At the WC level, the (110) surface of Zn2SeTe (I-42d) (10.4 Å film) shows a calculated Eg^dir of 1.656 eV. Experiment gives bulk ZnSe0.5Te0.5 (alloy, F-43m) a band gap of 2.12 eV.